First-principles data

V5Co4Ge4 [P-43m] was studied in r2SCAN, where its largest atomic moment equals 0.90 μB, its magnetisation equals 0.07 T, its size of the spin polarisation at Fermi level equals 85 % and its lead of parallel spins over the best other order equals 31 meV per magnetic atom.
Sc2W7In [#129] was studied in PBE, where its energy of formation equals -0.1 eV/atom.
Co2In2Cr7S16 [#160] was studied in r2SCAN, where its net moment equals 0.7 μB/atom.
Within r2SCAN, CuCr2Se3Cl [#76] is found to have an energy of formation of -0.8 eV/atom.
NiZr2S4 [Pm] was studied in r2SCAN, where its energy of formation equals -1.6 eV/atom.
rock-salt silver monofluoride [#225] was studied in PBE, where its density equals 6.64 g/cm³, its energy above competing phases equals -8 meV/atom, its cohesive energy equals 2.77 eV/atom and its states at Fermi level equals 0.17 per eV per atom. Measurements on it find a density of 7.076 g/cm³ (rock salt (B1)) and a cohesive energy of 135.5 kcal/mol (NaCl type).
Na2MnBr4 [#65] was studied in r2SCAN+U+rVV10, where its largest atomic moment equals 4.58 μB, its magnetisation equals 0.00 T and its lead of parallel spins over the best other order equals -1 meV per magnetic atom.
CsAg3S2 [#194] was studied in HSEsol, where its calculated band gap equals 2.6 eV.